HfZrSi₄ [P2/c]; PBEsol; ⟨d⟩ from the Zr site to its 10 NNs: 2.803 angstrom